DFT results

Within HSE06, a Ga-on-Al substitution in α-alumina (charge -1, spin 1/2, about C3 symmetry, nucleus: O with 4 Al at 1.86 to 1.99 Å, 3.2 Å from the atom with the most spin, mean of 3 alike) (remark: this charge is never the stable one) is found to have an atomic p spin population ρp (PAW sphere) of 0.001 electrons.

BCl3 on hydroxylated β-Ga2O3(010) with 5.8 nm⁻² terminal and 5.8 nm⁻² bridging OH (non-dissociative adsorption, θ = 0.73 nm⁻²) was studied in r2SCAN+rVV10 (remark: a bond of the surface opens), where its Q_Bader(adsorbate), net equals 0.02 e and its vacuum energy level shift on adsorption equals 0.53 eV.

Within ωB97M-V/SMD//B3LYP-D4, the oxidation of the Ge–H bond in the SiGe cluster model GeH(SiH3)F–H by H2O2 in aqueous solution (reactants plus 3 explicit H2O, etchant conc. 1 M, multistep oxidative route) (remark: this method missed its lab check) is found to have a Gibbs energy change ΔG for forming the prereaction complex from the separated reactants at 25 °C of 24.3 kJ/mol, a relative Gibbs energy of the intermediate adduct (25 °C, separated reactants taken as zero) of 66.2 kJ/mol and a ΔGPC relative to isolated reactants (T = 25 °C) of -359.7 kJ/mol.

A Nb-on-Sn substitution next to an Al-on-Sn substitution in rutile tin dioxide (space group No. 136) (charge 0, atom: O with 1 Nb at 1.93 Å, 1 Al at 2.09 Å and 1 Sn at 2.11 Å, 1.9 Å from the defect) was studied in r2SCAN ΔSCF (remark: such values missed their lab check), where its O 1s core-level binding energy shift from the defect-free crystal equals 0.02 eV, its initial-state O 1s binding-energy shift with respect to the pristine crystal equals 0.23 eV and its final-state contribution to the O 1s core-level shift relative to the perfect crystal equals -0.21 eV.